DFT results

Q: What does r²SCAN give for rhombohedral La3Ir7Ga2 (R-3m)?
A: The absorption of a small sphere in water (400 to 700 nm) is 14 μm²/μm³ and the absorption of a small sphere in water (700 to 1350 nm) is 3.2 μm²/μm³.

Q: What does r²SCAN give for Hf3NbZn8 (P3m1)?
A: The states at Fermi level with spin-orbit coupling is 0.47 per eV per atom and the cohesive energy with spin-orbit coupling is 3.28 eV/atom.

Task: estimate the r²SCAN+U result for Mg2FeTaO6 (P21/m).
Answer: bulk over shear modulus 1.92, longitudinal sound speed 7.13 km/s, transverse sound speed 3.95 km/s, mean sound speed 4.40 km/s, Debye temperature 601 K and minimum lattice thermal conductivity 1.8 W/(m K)

Q: What does r²SCAN+U shifted to the HSE06 gap give for hexagonal BaFe4O7 (P63/m)?
A: The onset of direct absorption at 1 per μm is 3.80 eV, the theoretical onset above band gap is 0.51 eV, the onset of direct absorption at 10 per μm is 3.90 eV, the direct absorption at 589 nm is 0.00 per μm and the efficiency of an ideal solar cell 0.5 μm thick by direct absorption is 0.3 %.